DFT results

Calculations on the (001) facet of TiNi4P2 (space group P42/mnm) (3.5 Å thick) with r2SCAN yield a γ_surf of 1.99 J m-2.
Calculations on the (001) facet of MgH2OCl2 (space group Pnma) (11.3 Å thick) with PBEsol yield a γ_surf of 0.86 J m-2.
With LDA+SOC, we obtain for the (010) facet of URuB4 (space group Cmmm) (9.3 Å thick) (remark: doubtful: it includes the strain energy of another functional's geometry) a γ_surf of 3.30 J m-2.
With PBEsol, we obtain for the (100) surface of MoPtNi2 (space group I-4m2) (7.3 Å film) a γ_surf of 2.87 J m-2.
Calculations on the (010) facet of Ta4Au (space group Fmmm) (9.0 Å thick) with EAM (force field) yield a γ_surf of 1.71 J m-2.
Calculations on the (001) facet of Sr3ZnIn (space group Cmcm) (5.6 Å thick) with PBEsol yield a γ_surf of 0.54 J m-2.
With HSEsol, we obtain for the (010) facet of HfPTe (space group Immm) (11.1 Å thick) (remark: doubtful: it includes the strain energy of another functional's geometry) a γ_surf of 0.48 J m-2.
With PET-OMat-S (machine-learned potential), we obtain for the (100) surface of SrNbIr (space group P4/nmm) (11.3 Å film) a γ_surf of 1.15 J m-2.
Calculations on the (11-20) facet of NaAg2TlSe2 (space group P-3m1) (4.5 Å thick) with WC (remark: doubtful: it includes the strain energy of another functional's geometry) yield a γ_surf of 0.40 J m-2.
With HSE06, we obtain for the (110) facet of MgAgAs-type LuPtSb (6.8 Å thick) (remark: doubtful: it includes the strain energy of another functional's geometry) a γ_surf of 1.31 J m-2.
Calculations on the (100) facet of HfAuN (space group Pmmn) (9.2 Å thick) with r2SCAN yield a γ_surf of 1.68 J m-2.
With SevenNet-l3i5 (machine-learned potential), we obtain for the (100) facet of LaIrSbO (space group P4/nmm) (12.6 Å thick) a γ_surf of 0.75 J m-2.
Calculations on the (100) facet of KZrF5 (space group Immm) (10.4 Å thick) with HSE06 yield a γ_surf of 0.30 J m-2.
Calculations on the (110) surface of MgZr3Co2 (space group P4/mmm) (6.5 Å film) with HSE06 (remark: doubtful: it includes the strain energy of another functional's geometry) yield a γ_surf of 1.62 J m-2.
Calculations on the (100) surface of Au4Cu3 (space group I4/mmm) (5.8 Å film) with r²SCAN+SOC (remark: doubtful: it includes the strain energy of another functional's geometry) yield a γ_surf of 1.20 J m-2.
With PBEsol, we obtain for the (110) surface of HfPdZn4 (space group P4/mmm) (10.6 Å film) a γ_surf of 1.42 J m-2.
Calculations on the (10-10) surface of Nb2RuAl3 (space group P63/mmc) (13.4 Å film) with r²SCAN+SOC (remark: doubtful: it includes the strain energy of another functional's geometry) yield a γ_surf of 1.90 J m-2.
Calculations on the (11-20) surface of SrNiAl2 (space group R-3m) (8.3 Å film) with r2SCAN yield a γ_surf of 1.14 J m-2.
With PBEsol, we obtain for the (110) facet of Rh4Co5 (space group I4/mmm) (10.8 Å thick) a γ_surf of 2.60 J m-2.
With r2SCAN, we obtain for the (110) facet of ScHfIrPd (space group F-43m) (6.9 Å thick) a γ_surf of 1.55 J m-2.
Calculations on the (110) facet of VPd2Ag (space group P4/mmm) (7.8 Å thick) with r2SCAN yield a γ_surf of 1.63 J m-2.
Calculations on the (110) facet of CaRhZn (space group Pnma) (11.1 Å thick) with LDA (remark: doubtful: it includes the strain energy of another functional's geometry) yield a γ_surf of 1.69 J m-2.
With HSEsol, we obtain for the (110) surface of Ti8Ta (space group I4/mmm) (18.4 Å film) (remark: doubtful: it includes the strain energy of another functional's geometry) a γ_surf of 1.93 J m-2.
Calculations on the (100) facet of HfSbTe (space group Immm) (9.6 Å thick) with AM05 (remark: doubtful: it includes the strain energy of another functional's geometry) yield a γ_surf of 1.19 J m-2.